Simulation summary

1. rhombohedral BiFeO₃ (No. 161), lead replacing bismuth, 1 in 6: DFT (PBEsol) (remark: doubtful) c 13.56 Å
2. rhombohedral Al₃Ni₂ intermetallic (No. 166), palladium replacing nickel, 25% Pd: DFT (PBE) (remark: doubtful) c 31.00 Å
3. tetragonal O2 Sb1 Tl1 (No. 99), under -2.25% of biaxial strain in the (001) plane (on the ordered crystal's own axes): rev-vdW-DF2 (remark: doubtful) c 5.395 Å
4. monoclinic C1 Ge1 O4 (No. 9): DFT (PBE) (remark: doubtful) c 4.193 Å, average distance from Ge to its 4 nearest neighbors 1.810 Å
5. HfZr2WO8 (P-4m2): DFT (PBEsol) (remark: doubtful) c 10.04 Å
6. rhombohedral indium copper oxide InCu₃O₂ (No. 166): DFT (PBEsol) c 9.729 Å
7. tetragonal CuNi₃Zn₄ intermetallic (No. 139), under +1.6% of biaxial strain in the (001) plane: DFT (PBEsol) (remark: doubtful) c 6.583 Å
8. Fe2Co2PtNi7 (Pmm2), Cu substituting for Ni (site 4 of 7), 14.3% Cu: DFT (PBEsol) (remark: doubtful) c 10.57 Å
9. MoO₃-II (No. 11), fluorine replacing oxygen (site 2 of 3), 16.7% F: r²SCAN+rVV10 (remark: doubtful) c 7.135 Å
10. rhombohedral palladium platinum telluride PdPtTe₂ (No. 160), arsenic replacing tellurium (next to 3 Pt), 25% As: rev-vdW-DF2 (remark: doubtful) c 19.63 Å
11. trigonal Cd3 Hg3 S2 Se4 (No. 156), bromine replacing selenium (site 2 of 4), 1 in 12: r2SCAN meta-GGA (remark: doubtful: two programs disagree under PBEsol) c 21.21 Å
12. tetragonal ruthenium nickel silicide RuNi₂Si₃ (No. 115): DFT-LDA (remark: doubtful) c 5.740 Å